Computed values

When the (010) facet of Ca2N2W [C2/m] (10.3 Å film) is calculated with RPBE (remark: doubtful: it includes the strain energy of another functional's geometry), the surface energy is 0.78 J/m².
We ran WC on the (001) facet of rock-salt PbTe [Fm-3m] (9.7 Å film) (remark: doubtful: it includes the strain energy of another functional's geometry) and found that its surface energy is 0.28 J/m².
When the (110) facet of Al2Cu [Pmmm] (4.3 Å film) is calculated with DFT-PBEsol, the surface energy is 1.08 J/m².
When the (11-20) facet of LaNi2Si [R-3m] (8.0 Å film) is calculated with DFT-PBE (remark: doubtful: it includes the strain energy of another functional's geometry), the surface energy is 1.40 J/m².
We ran DFT (LDA) on the (100) facet of CSiTi2 [Imm2] (5.9 Å film) (remark: doubtful: it includes the strain energy of another functional's geometry) and found that its surface energy is 2.53 J/m².
We ran r2SCAN+rVV10 on the (10-10) facet of MgS [P63mc] (7.0 Å film) (remark: doubtful: it includes the strain energy of another functional's geometry) and found that its surface energy is 0.79 J/m².
We ran BLYP on the (010) facet of O6Pb2TiZr [Amm2] (4.0 Å film) (remark: doubtful: it includes the strain energy of another functional's geometry) and found that its surface energy is 0.91 J/m².
We ran PET-OMat-S (machine-learned potential) on the (110) facet of GaH2LiNa [I4mm] (6.4 Å film) and found that its surface energy is 0.18 J/m².
When the (110) surface of W3Mo2 [C2/m] (12.6 Å film) is calculated with EAM (force field), the surface energy is 2.62 J/m².
We ran WC on the (11-20) facet of ordered ZnSe0.5Te0.5 [P3m1] (8.2 Å film) (remark: doubtful: it includes the strain energy of another functional's geometry) and found that its surface energy is 0.27 J/m².
We ran DFT-PBEsol on the (11-20) surface of NaSnS2 [R-3m] (5.8 Å film) and found that its surface energy is 0.40 J/m².
We ran revPBE on the (11-20) facet of AgCuInSn [P3m1] (4.3 Å film) (remark: doubtful: it includes the strain energy of another functional's geometry) and found that its surface energy is 0.48 J/m².
When the (010) facet of Al2GaIn2P5 [Cm] (6.0 Å film) is calculated with WC (remark: doubtful: it includes the strain energy of another functional's geometry), the surface energy is 0.91 J/m².
When the (101) facet of Si3TiV4 [I4/mcm] (10.6 Å film) is calculated with DFT-r2SCAN (remark: doubtful: it includes the strain energy of another functional's geometry), the surface energy is 2.17 J/m².
When the (11-20) facet of Pb3SeTe2 [P-3m1] (9.1 Å film) is calculated with PET-MAD-S 1.6 (machine-learned potential), the surface energy is 0.27 J/m².
We ran DFT-PBEsol on the (010) facet of AlAs2Ga2Sb [Imm2] (10.3 Å film) and found that its surface energy is 0.64 J/m².
When the (001) facet of ordered Sn0.5Ge0.5O2 [P21/c] (4.9 Å film) is calculated with SevenNet-0 (machine-learned potential), the surface energy is 0.99 J/m².
When the (001) facet of anatase HfO2 (7.8 Å film) is calculated with MACE-MPA-0 (machine-learned potential), the surface energy is 1.24 J/m².
When the (100) facet of ordered InAs0.5Sb0.5 [Pmn21] (9.1 Å film) is calculated with DFT-PBE, the surface energy is 0.37 J/m².
When the (001) facet of Si4TaTi [P2/c] (6.2 Å film) is calculated with DFT-PBEsol, the surface energy is 2.75 J/m².
When the (010) facet of HfO4W [Cmmm] (10.4 Å film) is calculated with WC (remark: doubtful: it includes the strain energy of another functional's geometry), the surface energy is 1.05 J/m².
We ran PW91 on the (100) facet of ordered PtGe0.5Si0.5 [Pmn21] (7.3 Å film) (remark: doubtful: it includes the strain energy of another functional's geometry) and found that its surface energy is 1.31 J/m².
We ran DFT-PBEsol on the (100) facet of Cu2NiSn [Pmn21] (4.3 Å film) and found that its surface energy is 1.24 J/m².
We ran DFT-PBEsol on the (010) facet of C54 Si2Ti (10.2 Å film) and found that its surface energy is 2.21 J/m².